ωB97M-V//ωB97X-D3(BJ) run on gaseous Te(iPr)F, name: fluoro(isopropyl)tellurium finished: Te 5p contribution to the orbital occupied by the extra electron at the optimized anion geometry = 75 %, F 2p contribution to the orbital occupied by the extra electron at the optimized anion geometry = 16 %, fraction of the relaxed anion's excess-electron orbital outside the occupied free-atom shells = 5 %, √⟨r²⟩ of the excess-electron orbital at the anion's equilibrium structure = 1.9 Å
ωB97M-V//ωB97X-D3(BJ) run on gaseous TeI3, name: tellurium triiodide finished: Te 5p contribution to the orbital occupied by the extra electron at the optimized anion geometry = 63 %, I 5p contribution to the orbital occupied by the extra electron at the optimized anion geometry = 36 %, √⟨r²⟩ of the excess-electron orbital at the anion's equilibrium structure = 2.4 Å
ωB97M-V//ωB97X-D3(BJ) run on gaseous TeHI, name: hydridoiodotellurium finished: Te 5p contribution to the orbital occupied by the extra electron at the optimized anion geometry = 57 %, I 5p contribution to the orbital occupied by the extra electron at the optimized anion geometry = 39 %, √⟨r²⟩ of the excess-electron orbital at the anion's equilibrium structure = 2.4 Å
ωB97M-V//ωB97X-D3(BJ) run on gaseous TeO(OH)2, name: dihydroxooxotellurium finished: Te 5p contribution to the orbital occupied by the extra electron at the optimized anion geometry = 59 %, O 2p contribution to the orbital occupied by the extra electron at the optimized anion geometry = 38 %, √⟨r²⟩ of the excess-electron orbital at the anion's equilibrium structure = 1.8 Å
ωB97M-V//ωB97X-D3(BJ) run on gaseous TeCl, name: tellurium monochloride finished: Te 5p contribution to the orbital occupied by the extra electron at the optimized anion geometry = 92 %, Cl 3p contribution to the orbital occupied by the extra electron at the optimized anion geometry = 7 %, √⟨r²⟩ of the excess-electron orbital at the anion's equilibrium structure = 1.8 Å